Calculated properties

Within r²SCAN, Ga2Ti49O25 [P3m1] is found to have a mean surface energy of the equilibrium morphology of 0.51 J/m2, a Wulff area fraction of the main facet family of 85 %, a Wulff shape flatness of 10.72, an elongation of the Wulff polyhedron of 1 and a particle sphericity from the Wulff construction of 0.42.
Within the study of a defect in HSE06 (on r2SCAN+rVV10's structures), Cd on Ag's site in AgC2O2 [P21/c] is found to have a defect acceptor charge transition level (CTL) relative to EV from the HSE06 hybrid functional of 2.55 eV, a deepest defect transition level measured from the nearer of the VBM and CBM (HSE06) of 0.23 eV and an impurity donor depth below the bottom of the conduction band with the HSE06 hybrid functional of 0.23 eV.
rhombohedral Bi2Ba7O12 [R32] was studied in r2SCAN+rVV10, where its heat of formation equals -2.43 eV per atom.
orthorhombic ZnS2H2 [Fdd2] was studied in r²SCAN, where its G-modulus equals 11 GPa and its Young modulus equals 26 GPa.
Within r²SCAN, triclinic ThSc8La7O24 [P1] is found to have a V/N of 13.7 Å³ per atom.
rhombohedral Ga3Pt2La2Ba [R-3m] was studied in r2SCAN+rVV10, where its heat of formation equals -0.93 eV per atom.
ScHfTaO6 [Pbcn] was studied in HSE06, where its heat of formation equals -3.42 eV per atom.
Na2Y2Hg3 [I4/mmm] was studied in r2SCAN+rVV10, where its net magnetic moment μ equals 0.00 μB/atom.
Within r²SCAN, δ-HfN is found to have a net magnetic moment μ of 0.00 μB/atom.
Within G0W0 with spin-orbit coupling, rhombohedral In7AsP6 [R3] is found to have a computed band gap of 1.25 eV.
orthorhombic Ti11Si6Te2 [Cmce] was studied in r²SCAN, where its heat of formation equals -0.80 eV per atom.
Within r2SCANh, triclinic Sn15PbZn16As8P24 [P1] is found to have a computed band gap of 1.37 eV.
The Vac(O)^× defect in monoclinic V6O13 [C2/m] was studied in r²SCAN, where its vacancy-induced change in total magnetic moment equals 2 μB.
Within HSE06, IrN4F2 [I41/a] is found to have a computed band gap of 3.23 eV.
trigonal Al4Mg3As6S8Br2 [P-3m1] was studied in r2SCAN+rVV10, where its G-modulus equals 20 GPa and its Young modulus equals 50 GPa.
hexagonal HfCaN2 [P6_3/mmc] was studied in r²SCAN, where its crystal density equals 7.88 g/cm^3 and its cohesion energy equals 6.29 eV per atom.